Simulation summary

Task: estimate the DFT-r2SCAN result for O-site N in silver(II) oxide (AgO) in P42/mmc, tetragonal (25% N-doped).
Answer: electronic DOS in a window of about ±0.4 eV centered on the Fermi energy 0.402 states/eV per atom

Q: What does DFT-PBEsol give for copper thiochromite (CuCr2S4) in I41/amd, tetragonal?
A: The electronic DOS in a window of about ±0.4 eV centered on the Fermi energy is 0.407 states/eV per atom, the spin polarization ratio near the Fermi energy is 80.88 % and the largest atomic spin magnetic moment is 2.746 Bohr magnetons.

Task: estimate the DFT-PBE result for a HfZrCN(110) slab in P4/mmm, tetragonal (thickness t = 4.6 Å).
Answer: surface energy per unit area 1.6 J m⁻²

Task: estimate the PBE0@PBE result for an InGaAl2N4(100) slab in I-4, tetragonal (thickness t = 11.3 Å).
Answer: calculated electronic band gap 2.1 eV

Q: What does DFT-r2SCAN give for Ti3CN2 in I4/mmm, tetragonal?
A: The electronic DOS in a window of about ±0.2 eV centered on the Fermi energy is 0.342 states/eV per atom.

Task: estimate the vdW-DF result for a ScNbSi2(010) slab in Pmn21, orthorhombic (thickness t = 13.9 Å).
Answer: conduction band minimum below the vacuum level 1.8 eV

Q: What does DFT-PBEsol give for an orthorhombic palladium monosilicide(010) slab (thickness t = 6.9 Å)?
A: The avg. NN distance rNN is 2.372 angstrom, the vertical distance between the film's topmost and bottommost nuclei is 4.932 angstrom and the minimum distance between any two atoms is 2.346 angstrom.

Q: What does DFT (LDA) give for gamma-iron orthosilicate?
A: The magnetization M is 1.1 μB/atom.